First-principles data

Calculations on In3Ga3As5Sb (Pm) with PBE yield a lattice parameter a of 7.426 angstrom, a b-axis length of 4.276 angstrom, a unit-cell parameter c of 10.46 angstrom, a density ρ of 5.248 g/cc, an average nearest-neighbour interatomic distance of 2.570 angstrom and a lattice parameter β (conventional cell) of 90.41 deg.
Calculations on In_{Ge} in cubic Mg2Ge (site fraction 1/16) with r²SCAN yield a lattice parameter a of 6.382 angstrom, an average bond length at the dopant site (8 nearest neighbors) of 2.809 angstrom and a relative change in mean atomic volume of 1.335 %.